Calculations on N replacing O near the interface of a SiO2 overlayer on Si3N4 (z = 0.3 Å into a-Si3N4 (z = 0 at interface 2), bonding neighbors: 2 Si) with TASK (remark: one site in one model; one charge is only metastable; the glass itself may hold the carrier; the same calculation in HSE06 missed its lab check) yield a trap energy ET − EV for the +1/0 transition, with respect to the a-Si3N4 valence band of -0.41 eV.